Simulation summary

| Compound | Case | Functional | Remark | Smallest principal static dielectric constant εs,min | Intermediate principal value of the static permittivity tensor | Maximum static dielectric eigenvalue ε_max |
|---|---|---|---|---|---|---|
| TiO2 in the rutile structure with C occupying 1 of the Ti sites in 16 formula units | stress-free, space group Cm, the ideal rutile cell's axes a ≤ b, single domain at 0 K and fixed strain | PBEsol | the same calculation in r2SCAN+rVV10 missed its lab check; a very soft mode makes the permittivity uncertain along one axis; functionals disagree over twofold along one direction; the cell is polar, so this may be a frozen ferroelectric's response; undoped rutile TiO2 comes out much too soft | 167 | 221 | 760 |